Co7AgCuSn3 (Imm2)
functional: HISS
calculated band gap: 0.00 eV

Y3LuC3 (Cc), on the lattice of LuSc3C3
functional: HSE06
calculated band gap: 0.32 eV